Computed values

With LAK on r2SCAN geometries, we obtain for an O atom (bonded to 2 In and 1 Ga; 3.76 Å from the defect) at interstitial H (charge -1; as a hydroxyl; nearest metals In at 2.6 Å, Zn at 2.6 Å, Ga at 2.7 Å, Ga at 2.8 Å and In at 3.0 Å) in amorphous InGaZnO4 (remark: such values missed their lab check; a learned potential made the glass; metals trap two of the electrons, and in HSE06 such forms are almost never as stable as charge +1; includes a lasting rearrangement of the glass) a ¹⁷O quadrupole coupling constant (C_Q) of -4.65 MHz.